When Bi at the Te position (Bi_Te) in orthorhombic W2Se3Te [Pmm2] (1 in 4) is calculated with r2SCAN+rVV10, the lattice constant a is 3.332 Å, the lattice constant b is 13.68 Å, the lattice constant c is 5.812 Å, the mean distance from the doped site to its 3 nearest neighbours is 2.869 Å and the change in volume per atom is 0.442 %.